1. GeO$_{4}$Si (Pc), (010) surface, 14.1-Å-thick slab: PBEsol surface energy 1.52 J/m²
2. In3Al3SbP2As3 (P31m), (10-10) surface, 18.6 Å film: PBEsol surface energy 0.59 J/m²
3. CuSn$_{4}$ (Ccce), (110) surface, 5.6-Å-thick slab: PBEsol surface energy 0.48 J/m²
4. O$_{6}$Sr$_{2}$WZn (P2$_{1}$/c), (010) surface, 8.4-Å-thick slab: PBEsol surface energy 1.15 J/m²
5. wolframite-type O$_{4}$ScTa, (010) surface, 11.3-Å-thick slab: WC (remark: doubtful: it includes the strain energy of another functional's geometry) surface energy 1.01 J/m²
6. Y2AlSnGe2 (C2/m), (100) surface, 20.8 Å film: PBEsol (remark: doubtful: it includes the strain energy of another functional's geometry) surface energy 1.20 J/m²
7. LaMg$_{2}$Ni (Cmcm), (001) surface, 12.4-Å-thick slab: PBEsol surface energy 1.01 J/m²
8. NbSb2 (C2/m), (010) surface, 3.6 Å film: PBEsol surface energy 1.26 J/m²